A surface Hf atom (bonded to 6 O, and to O of the adsorbate; 1.6 Å below the adsorbate-free surface's top heavy atom; one of 2 alike) beside the adsorbed product of the step O-H* + Hf(OiPr)4 → O-Hf(OiPr)3* + iPrOH on hydroxylated (-111) surface of monoclinic HfO2 with 2.3 terminal and 2.3 bridging OH groups per nm² (coverage = 0.76/nm2) was studied in r2SCAN ΔSCF on r2SCAN+rVV10 geometries (remark: its lab check passed, but had no case like this; its calibration, in a metal, may not carry over; the product may have lower forms; less sure for a transition metal in a compound), where its Hf 4f7/2 core-level binding energy (CLBE, from the surface's pre-adsorption vacuum level, aligned to one measured peak) equals 21.48 eV.
Within r2SCAN ΔSCF on r2SCAN+rVV10 geometries, a Hf atom (in C8H22HfN3; bonded to 3 N, and to 2 O of the surface) of the adsorbed product of the step O-Hf(NEt2)3* + NH3 → O-Hf(NH2)(NEt2)2* + HNEt2 (earlier: Hf(NEt2)4 binds at O-H and loses NEt2 as HNEt2) on α-cristobalite SiO2(101) with 4.9 single silanols per nm² (coverage 0.61 per nm²) (remark: its lab check passed, but had no case like this; its calibration, in a metal, may not carry over; the product may have lower forms; less sure for a transition metal in a compound) is found to have a Hf 4f7/2 core-level binding energy (CLBE, from the surface's pre-adsorption vacuum level, aligned to one measured peak) of 20.99 eV.